* (010)-oriented Sr2Cu surface (C2/m, monoclinic), 4.3 Å thick: DFT-r2SCAN average distance from each atom to its closest neighbor 2.779 Å, distance between the top and bottom atomic planes of the slab 2.955 Å, shortest interatomic distance 2.339 Å